Computed values

With HSE06 on r²SCAN+rVV10 geometries, we obtain for a free-standing (001) film of 4 cation layers cut from polar orthorhombic (Pca21) HfO2 (polar axis c, 1×2 cell, with 1 × (O²⁻ added on the positive face and O²⁻ taken off on the negative face) per 52 Å² cell) (remark: not checked against measurements) a bulk energy difference ΔE, parent phase minus monoclinic (P21/c) phase of 72.4 meV per cation.